Computed values

When a Mn-on-Ga substitution complexed with a Li-on-Ga substitution in wurtzite GaN (charge 0, spin 1, about Cs symmetry, nucleus: Ga with 4 N at 1.92 to 2.03 Å, 3.19 Å from the atom with the most spin, mean of 2 alike) is calculated with HSE06, the ⁶⁹Ga quadrupole coupling constant is 23.7 MHz, the asymmetry parameter of the electric-field-gradient (EFG) tensor is 0.27, the integrated spin magnetization in the atom's Voronoi volume is 0.008 electrons, the s-orbital spin population in the atom's PAW sphere is 0.003 electrons and the p-orbital spin population in the atom's PAW sphere is 0.006 electrons.
We ran HSE06 on a Ti-on-Ga substitution complexed with a F-on-O substitution in monoclinic Ga2O3 (charge +1, spin 1/2, on the O site with 3 Ga at a mean 1.91 Å and the Ga site with 6 O at a mean 2.00 Å, about C1 symmetry, nucleus: Ga with 4 O at 1.83 to 1.86 Å, 3.34 Å from the atom with the most spin) (remark: the sign means little, as η is near 1) and found that its ⁶⁹Ga quadrupole coupling constant is 15.8 MHz and its asymmetry parameter of the electric-field-gradient (EFG) tensor is 0.96.